First-principles data

## amorphous HfO2 with 6.7 OH/nm², inhibitor layer of (dimethylamino)dimethyl(3,3,3-trifluoropropyl)silane (bound by SiMe2(C2H4CF3)(NMe2) + H* → SiC5H10F3* + C2H7N), 1.19 nm² cell
optB88-vdW//r2SCAN+rVV10 results
remark: r2SCAN+rVV10 missed its lab check on layers' densities and losses; one patch of a glass that a learned potential made
mean reaction energy of the molecules added between 0 and 0.8 per nm²: -1.39 eV